Calculated properties

CdHg4Te5 (No. 82)
functional: MS-PBEl
E_form: -0.3 eV per atom

thortveitite-type scandium digermanate, Cu_Ge, 1 out of 8
functional: GGA-PBEsol
cell spin magnetic moment: 1 μB
maximum local spin moment: 0.327 μB